DFT results

Ru7Ag in P4/mmm, No. 123, in the AgCu7 lattice / HSE06 / DOS within ~0.2 eV of E_F 0.677 states/eV per atom